| formula | symmetry | system | theory | result |
|---|---|---|---|---|
| C | Fd-3m | beryllium–vacancy complex (Be_C–V_C), charge -1, spin 1/2, about Cs symmetry, nucleus: C with 3 C at 1.51 to 1.53 Å, 2.69 Å from the atom with the most spin, mean of 2 alike | DFT-HSE06 | isotropic ¹³C hyperfine coupling constant 97.2 MHz; dipolar part of the ¹³C hyperfine interaction, (A∥ − A_iso)/2 18.6 MHz; site spin magnetisation (Voronoi-cell integration) 0.172 electrons; atomic s spin population ρs (PAW sphere) 0.016 electrons; p-orbital spin population in the atom's PAW sphere 0.102 electrons |
| 4H-SiC | - | boron–gallium complex (B_Si–Ga_Si), 4H polytype, charge -1, spin 1/2, on the hexagonal site of Si and the hexagonal site of Si, about C1 symmetry, nucleus: C with 1 B at 1.67 Å, 2 Si at 1.89 Å and 1 Ga at 2.15 Å, with the most spin | DD-PBE0 on HSE06 geometries | isotropic ¹³C hyperfine coupling constant 31.0 MHz; dipolar part of the ¹³C hyperfine interaction, (A∥ − A_iso)/2 33.7 MHz; site spin magnetisation (Voronoi-cell integration) 0.350 electrons |